{"compound": "PtSn2Ti6", "space_group": "#189", "method": "MGGAC", "theoretical band gap Eg [eV]": 0.00}
{"compound": "Al3GaInSb5 (010) surface", "space_group": "#44", "system": "d_slab = 8.8 Å", "method": "HSEsol", "theoretical band gap Eg [eV]": 1.21}